[r²SCAN] Al2Au [I4/mcm, no. 140], neutral antisite Al on the Au sublattice (AlAu), 24-atom supercell: DOS near EF (about ±0.4 eV) = 0.293 states/eV per atom
[GGA-PBEsol] Rb4FeSbCl12 [P4/mmm, no. 123]: DOS near EF (about ±0.4 eV) = 0.198 states/eV per atom, electron spin polarization in an energy window around EF = 42.70 %, maximum site-projected spin moment = 3.931 μ_B
[GGA-PBEsol] NiCuAl5 [R3m, no. 160], neutral antisite Ni on the Cu sublattice (NiCu), 28-atom supercell: DOS near EF (about ±0.4 eV) = 0.402 states/eV per atom
[AM05] TaMo2Cu2Al6 [Cm, no. 8], neutral antisite Ta on the Mo sublattice (TaMo) (next to 8 Al, 3 Cu and 1 Mo), 33-atom supercell: DOS near EF (about ±0.4 eV) = 0.458 states/eV per atom
[vdW-DF2] NbWSe4 [Pmma, no. 51]: DOS near EF (about ±0.4 eV) = 0.472 states/eV per atom
[LDA] Pt: DOS near EF (about ±0.4 eV) = 1.500 states/eV per atom, polarization-averaged intraband plasma energy = 8.862 eV, direction-averaged ρλ = 3.433 10⁻¹⁶ Ω m² [observed: plasma energy = 5.1 eV]
[GGA-PBE] Ga4Al2N5P [P3m1, no. 156], Zn substituting for Al (ZnAl) (next to 4 N), 1 in every 8 substituted: DOS near EF (about ±0.4 eV) = 0.040 states/eV per atom
[PBE+D3(BJ)] CuC2N2S2 [P-1, no. 2], B substituting for C (BC), 25% B-doped (remark: doubtful: the average over energy may be far from the value at the Fermi level itself, and can even change the other way): DOS near EF (about ±0.4 eV) = 0.358 states/eV per atom
[GGA-PBEsol] Zr3W2Si3 [P63/mcm, no. 193], neutral Si vacancy (VSi), 32-atom supercell: DOS near EF (about ±0.4 eV) = 0.544 states/eV per atom
[GGA-PBE] AgCoAlO3 [Imm2] (remark: not the ground state): DOS near EF (about ±0.4 eV) = 0.304 states/eV per atom, electron spin polarization in an energy window around EF = -90.62 %, maximum site-projected spin moment = 2.347 μ_B
[PBE+D3(BJ)] NbSSe [Pm, no. 6] (remark: doubtful: it relaxed to a cell whose proportions differ from the given one's by over 8%): DOS near EF (about ±0.4 eV) = 0.662 states/eV per atom
[TPSS] NbMoCSi [P3m1], B substituting for C, 25% B (remark: doubtful: the average over energy may be far from the value at the Fermi level itself, and can even change the other way): DOS near EF (about ±0.4 eV) = 0.611 states/eV per atom
[r²SCAN] VW2Si6 [C2/m, no. 12]: DOS near EF (about ±0.4 eV) = 0.262 states/eV per atom
[GGA-PBE] pyrite-type AuSb2, neutral Au vacancy (VAu), 24-atom supercell: DOS near EF (about ±0.4 eV) = 0.477 states/eV per atom
[optB88-vdW] TiHfCN [R-3m, no. 166], B substituting for C (BC), 12.5% B-doped: DOS near EF (about ±0.4 eV) = 0.316 states/eV per atom
[LDA] Ru3RhAl4 [Im-3m, no. 229], Cu substituting for Rh (CuRh), 1 in every 4 substituted: DOS near EF (about ±0.4 eV) = 0.622 states/eV per atom
[rSCAN] Pd2InSb [P4/mmm], Al substituting for Sb, 25% Al: DOS near EF (about ±0.4 eV) = 0.317 states/eV per atom
[GGA-PBEsol] C15 HfV2 [Fd-3m, no. 227]: DOS near EF (about ±0.4 eV) = 1.960 states/eV per atom
[GGA-PBEsol] CoNi3Al4 [Im-3m]: DOS near EF (about ±0.4 eV) = 0.529 states/eV per atom, electron spin polarization in an energy window around EF = -9.78 %, maximum site-projected spin moment = 0.520 μ_B
[LDA] W3Mo5N8 [Pm, no. 6]: DOS near EF (about ±0.4 eV) = 0.390 states/eV per atom
[LDA (VWN)] Fe3Co [P4/mmm, no. 123], Mn substituting for Co (MnCo), 25% Mn-doped: DOS near EF (about ±0.4 eV) = 1.028 states/eV per atom, electron spin polarization in an energy window around EF = 13.52 %, net spin magnetisation per cell = 33.46 μ_B, maximum site-projected spin moment = 2.339 μ_B
[GGA-PBE] Si4Ge3C [P-43m, no. 215], In substituting for Si (InSi), 1 in every 16 substituted: DOS near EF (about ±0.4 eV) = 0.172 states/eV per atom
[GGA-PBE] TaNbC [P3m1, no. 156], Hf substituting for Nb (HfNb), 16.7% Hf-doped: DOS near EF (about ±0.4 eV) = 0.419 states/eV per atom
[LDA] LaFeSi [P4/nmm, no. 129], neutral Fe vacancy (VFe), 24-atom supercell: DOS near EF (about ±0.4 eV) = 0.921 states/eV per atom
[GGA-PBEsol] PbSi5Ge4C2 [Cm, no. 8]: DOS near EF (about ±0.4 eV) = 0.131 states/eV per atom, ΔH_mix relative to PbSi5Ge6 (Cm) and PbSi5C6 (Cm) = 231.6 meV per atom
[r²SCAN] SrNb3O6 [R3m], Ba substituting for Sr, 1 in 7: DOS near EF (about ±0.4 eV) = 0.401 states/eV per atom
[GGA-PBEsol] Mg2ZnAs2P4 [P-42m]: DOS near EF (about ±0.4 eV) = 0.269 states/eV per atom
[GGA-PBEsol] AgCu5Sn2 [Pmm2], Cd substituting for Sn (site 1 of 2), 25% Cd: DOS near EF (about ±0.4 eV) = 0.284 states/eV per atom
[GGA-PBEsol] Hf2Ta3C5 [C2/m, no. 12]: DOS near EF (about ±0.4 eV) = 0.260 states/eV per atom
[revTPSS] V2AlC MAX phase [P63/mmc, no. 194], neutral antisite Al on the vanadium sublattice (Al_V), 32-atom supercell: DOS near EF (about ±0.4 eV) = 0.510 states/eV per atom
[MS2] WMoGeSi3 [P4mm, no. 99]: DOS near EF (about ±0.4 eV) = 0.135 states/eV per atom
[PBE+rVV10L] TaWMo2Se8 [P-6m2, no. 187], Sb substituting for Mo (SbMo), 16.7% Sb-doped: DOS near EF (about ±0.4 eV) = 0.289 states/eV per atom